Task: estimate the r²SCAN+rVV10 result for the etch step (*O)3Si(OH) + HF(g) + NH3(g) → (*O)2SiF(OH) + *OH + NH3(g) (HF breaking the Si-O back bond, with NH3 as the proton's relay) on α-quartz SiO2(10-10) with 7.6 vicinal silanols per nm² (1.31 nm² cell) (remark: not checked against measurements; a proton is already shared or passed in the adsorbed state).
Answer: combined adsorption energy E_ads of both molecules in the pre-reaction complex (negative if favourable) -1.83 eV